First-principles data

At the r2SCAN level, a Ga atom (bonded to 4 O; 3.89 Å from the defect) at an O vacancy (charge +2; the missing O was bonded to 2 In, 1 Ga and 1 Zn; nearest metals In at 2.2 Å, Ga at 2.3 Å, In at 2.3 Å, Zn at 2.9 Å and Zn at 3.4 Å) in amorphous 2:1:3 indium-gallium-zinc oxide (remark: such values missed their lab check; a learned potential made the glass; includes a lasting rearrangement of the glass) shows a gallium-71 quadrupolar coupling C_Q of 21.6 MHz and an asymmetry parameter of the nuclear quadrupole interaction of 0.62.
According to LAK on r2SCAN geometries, a Ga atom (bonded to 4 O; 2.34 Å from the defect) at interstitial H (charge -1; as H on metal; nearest metals Zn at 1.6 Å, Zn at 1.7 Å, Ga at 2.3 Å, Zn at 2.8 Å and In at 3.1 Å) in amorphous In-Ga-Zn oxide (In:Ga:Zn = 1:3:6) (remark: such values missed their lab check; a learned potential made the glass; usually not the lowest form at this charge) has a gallium-71 quadrupolar coupling C_Q of -14.1 MHz.